First-principles data

Task: estimate the r2SCAN result for CsPdMoF6 (space group Imma, No. 74).
Answer: E_form -2.35 eV per atom

Task: estimate the PBE result for RbPbLuF6 (space group P1, No. 1) (non-spin-polarized).
Answer: E_form -3.17 eV per atom